First-principles data

Calculations on LaYTaNbO8 (C2) with LDA yield an average distance between Ta and its 4 nearest neighbours of 1.888 Å and an average distance between Nb and its 4 nearest neighbours of 1.870 Å.
With r2SCAN, we obtain for M-yttrium orthotantalate (C2/c) an average distance between Ta and its 4 nearest neighbours of 1.901 Å.
Calculations on YScTa2O8 (P2) with PBEsol yield an average distance between Ta and its 4 nearest neighbours of 1.940 Å.